ScCo4Sn6 (I-42m) by DFT-r2SCAN => ω_p 2.77 eV, rms Fermi velocity ⟨v_F²⟩^(1/2) 3.60 ×10⁵ m/s, product of resistivity and mean free path 24.3 ×10⁻¹⁶ Ω m², minimum plasma frequency 2.48 eV, maximum plasma energy ħω_p 2.90 eV, ρ × λ (best axis) 22.4 ×10⁻¹⁶ Ω m²